DFT results

Calculations on Au₈Ga₃Sn₂ (C2/m) with HSE06 hybrid DFT yield a density of states within about 0.4 eV of the Fermi level of 0.262 states/eV per atom.